wurtzite gallium phosphide in P6_3mc, under uniaxial strain of +2.4% in the [11-20] direction | PET-OMAD-S (machine-learned potential) | elastic strain energy: 4.002 meV/atom | uniaxial normal stress (compression negative): 2.656 GPa
tetragonal HfO8Si2Sn in I-4m2, (001) plane strained biaxially by -2.4% | MACE-MPA-0 (machine-learned potential) | volume per atom: 10.6 A^3/atom
orthorhombic lead aluminate (PbAl2O4) in Ama2 | DFT-PBE | effective mass of electrons: 0.93 m₀
cubic In2LiRu in Fm-3m, (110) plane strained biaxially by +3% | SevenNet-0 (machine-learned potential) (remark: without LO-TO splitting) | highest Γ-point phonon frequency: 264 cm-1
rhombohedral ordered Hg0.2Zn0.8S in R3m | DFT-PBEsol | volume per atom: 20.4 A^3/atom
tetragonal NbO6RuSr2 in P4/mmm, under uniaxial strain of -2% in the [001] direction | DFT-PBEsol | density of states within about 0.2 eV of the Fermi energy: 0.233 states/eV per atom | spin polarization near EF: 14.94 % | highest spin moment of any atom: 0.373 μB | elastic strain energy: 4.697 meV/atom | uniaxial normal stress (compression negative): -6.829 GPa
hexagonal ClH2Sc in P6/mmm | DFT (LDA) | density of states within about 0.2 eV of the Fermi energy: 0.098 states/eV per atom
tetragonal ordered Sn0.5Ge0.5O2 in I4_1md, (001) plane strained biaxially by +1.5% | DFT-PBEsol | hole effective mass mh* harmonically averaged over directions: 1.399 m₀ | elastic strain energy: 4.009 meV/atom | avg. in-plane stress (+ = tension): 4.214 GPa
HfSeS in P-3m1 | vdW-DF-C09 | K0: 42 GPa
rhombohedral ordered Si0.5Sn0.5 in R3m | GFN1-xTB (tight binding) | volume per atom: 27.5 A^3/atom
rhombohedral CoNiSn4 in R-3m | DFT-PBE | density of states within about 0.2 eV of the Fermi energy: 0.356 states/eV per atom
monoclinic ordered In0.75Ga0.25P0.25As0.75 in Pm, (100) plane strained biaxially by -1.2% | DFT-PBEsol | a-axis lattice constant: 6.009 angstrom | lattice parameter b: 4.139 angstrom | cell parameter along the c axis: 16.57 angstrom | D_calc: 5.396 g/cc | avg. NN distance rNN: 2.506 angstrom | minimum first-shell distance around In: 2.522 angstrom